Calculated properties

formula; symmetry; system; theory; remark; result
pristine α-Al2O3(1-102); -; ordered monolayer of the sulfonic acid C12H26O3S (R-SO3H → RSO3* + H*, R = dodecyl, H* on a surface anion), 2.74 molecules/nm², 2 per cell; rev-vdW-DF2; "this kind of calculation missed its lab check; such tilts were far too large"; mean tilt of the tails from the surface normal 61.5 degrees
monoclinic ZrO2; -; Ga–Ta defect pair (Ga_Zr–Ta_Zr), charge -1, spin 1/2, about C1 symmetry, nucleus: O with 1 Ta at 2.03 Å and 2 Zr at 2.09 to 2.12 Å, 2.03 Å from the atom with the most spin; DFT-HSE06; -; "principal ¹⁷O hyperfine value (smallest in size) -4.28 MHz; principal ¹⁷O hyperfine value (middle in size) 7.47 MHz; principal ¹⁷O hyperfine value (largest in size) 8.09 MHz; core-polarization part of the isotropic ¹⁷O hyperfine coupling 1.04 MHz"
gallium vacancy near the interface of SiO2 with the two polar faces of Al0.25Ga0.75N; -; interface 1 (SiO2 against metal-polar (0001) Al0.25Ga0.75N), 5.8 Å into Al0.25Ga0.75N, bonded to 4 N; TASK; "one site in one model; the defect moves or rebonds away from this site; not converged with the cell's size; a broken-symmetry spin state; the same calculation in HSE06 missed its lab check"; transition level above valence band of Al0.25Ga0.75N (+2/0) 0.32 eV
monoclinic HfO2; P2_1/c; Si–Si defect pair (Si_Hf–Si_Hf), total magnetic moment 0 μB for q = 0 and 1 μB for q = -1; DFT-r2SCAN; "one charge is never the lowest (negative U); one vibration describes it poorly; from an extrapolated curve; such values missed their lab check"; Huang Rhys factor (charge -1, from the geometry of charge 0) 66
amorphous Ga-Zn oxide (Ga:Zn = 2:1); -; "O atom (bonded to 1 Ga and 2 Zn; 1.66 Å from the defect) at interstitial H (charge +1; as a hydroxyl; nearest metals Ga at 2.4 Å, Zn at 2.5 Å, Ga at 2.5 Å, Ga at 2.6 Å and Zn at 3.3 Å)"; LAK on r²SCAN geometries; "such values missed their lab check; a learned potential made the glass; the sign means little, as η is near 1"; quadrupole coupling C_Q of ¹⁷O -3.46 MHz
4H-SiC; -; Mg–P defect pair (Mg_Si–P_C), lowest formation energy configuration for each q; DD-r²SCAN; not checked against measurements; "relaxation volume (charge 0) 17.6 Å³; slope of the formation energy with tensile biaxial strain in the (001) plane (charge 0) -558 meV/%; slope of the formation energy with tensile strain under uniaxial stress along [100] (charge 0, minimum over orientations) -248 meV/%; slope of the formation energy with tensile strain under uniaxial stress along [100] (charge 0, maximum over orientations) -210 meV/%"
the first intermediate in the aqueous cleavage of the In-P bond of In(OH)2(H2O)-PH2 (a cluster model of InP) by HF; -; "1 further explicit water, etchant at 1 mol/L, a path on which the metal first binds the new group; at this point: with the bond whole and no new group other than water on the metal"; ωB97M-V/SMD//B3LYP-D4; -; "In-P Wiberg bond order (bond to the leaving group) 0.48; intrinsic atomic orbital charge on the central In 1.52 e; intrinsic atomic orbital charge on the leaving P 0.21 e"
aqueous-phase Si–Si bond scission in the SiF3-SiH3 cluster model of Si through acid hydrolysis by H3O⁺; -; 3 extra explicit H2O, [etchant] = 1 M, associative pathway; PBE0-D3(BJ)/SMD//B3LYP-D4; "this method missed its lab check; the change with temperature is unreliable; probably too high, as the hydronium must stay beside the bond"; "log10 of the Eyring rate per bond in s⁻¹ (80 °C, 1 mol/L of etchant) -13.7; log10 of the Eyring rate per bond in s⁻¹ (160 °C, 1 mol/L of etchant) -10.7"